Calculated properties

HSE12s gives NbO (Pm-3m) (-1% uniaxial strain parallel to [111]) a density of states N(E) averaged over approximately EF ± 0.2 eV of 0.217 states/eV per atom, a strain energy per atom of 1.452 meV atom⁻¹ and a uniaxial normal stress (compression negative) of -3.763 GPa.
DFT (LDA) predicts that YScPd2 (Fm-3m) has a density of states N(E) averaged over approximately EF ± 0.2 eV of 0.664 states/eV per atom and an avg. Fermi velocity vF of 5.997 10⁵ m/s.
DFT (r2SCAN) gives La3YO (Pm-3m) (at 1 GPa) a density of states N(E) averaged over approximately EF ± 0.2 eV of 0.780 states/eV per atom.
AM05 predicts that LaPd4Zn (Cmmm) has a density of states N(E) averaged over approximately EF ± 0.2 eV of 0.383 states/eV per atom.
r²SCAN+D3(BJ) gives Au2P2TeSe3 (P1) a density of states N(E) averaged over approximately EF ± 0.2 eV of 0.136 states/eV per atom.
WC predicts that Ta2WV2C5 (P3m1) has a density of states N(E) averaged over approximately EF ± 0.2 eV of 0.800 states/eV per atom.
hybrid DFT (HSE06) predicts that Ge3Sn6C (R3m) has a density of states N(E) averaged over approximately EF ± 0.2 eV of 0.107 states/eV per atom.
LDA (VWN) gives MgZrCo (Cmcm) (at 6 GPa) a density of states N(E) averaged over approximately EF ± 0.2 eV of 0.681 states/eV per atom.